GFN1-xTB (tight binding) gives Cu7Pb (space group Fm-3m, No. 225) a longitudinal acoustic velocity (polycrystalline average) of 3.425 km/s, a vt (polycrystal) of 1.587 km/s and a θD from the mean sound velocity of 213.2 K. DFT-PBEsol gives NaIn2Br3 (space group C2/c, No. 15) (C2-type order, 56% pairs of dissimilar atoms) (remark: doubtful: it relaxed to a cell whose proportions differ from the given one's by over 8%) a longitudinal acoustic velocity (polycrystalline average) of 2.423 km/s, a vt (polycrystal) of 1.208 km/s and a θD from the mean sound velocity of 127.7 K. MACE-MPA-0 (machine-learned potential) gives Nb4GaO8 (space group F-43m) a longitudinal acoustic velocity (polycrystalline average) of 6.484 km/s, a vt (polycrystal) of 3.151 km/s and a θD from the mean sound velocity of 455.6 K. WC gives CsYbBr3 (space group Pm-3m, No. 221) a longitudinal acoustic velocity (polycrystalline average) of 2.929 km/s, a vt (polycrystal) of 1.568 km/s and a θD from the mean sound velocity of 157.4 K. SevenNet-0 (machine-learned potential) predicts that Re3Ir (space group Pm-3m, No. 221) has a longitudinal acoustic velocity (polycrystalline average) of 4.480 km/s, a vt (polycrystal) of 1.422 km/s and a θD from the mean sound velocity of 195.6 K. DFT-PBEsol predicts that Fe2Al (space group P-3m1, No. 164) has a longitudinal acoustic velocity (polycrystalline average) of 6.564 km/s, a vt (polycrystal) of 3.564 km/s and a θD from the mean sound velocity of 520.2 K. rigid-ion Morse (force field) gives Ba6SnO8 (space group Fm-3m, No. 225) a longitudinal acoustic velocity (polycrystalline average) of 4.227 km/s, a vt (polycrystal) of 2.397 km/s and a θD from the mean sound velocity of 288.1 K. DFT-r2SCAN gives LaMnTiSn2 (space group I-4m2, No. 119) (remark: doubtful) a longitudinal acoustic velocity (polycrystalline average) of 4.140 km/s, a vt (polycrystal) of 2.186 km/s and a θD from the mean sound velocity of 251.2 K.